1. GdSb17As6TeS35 in #1: HSE06, on the structure from r²SCAN+rVV10 electronic permittivity in HSE06 9.66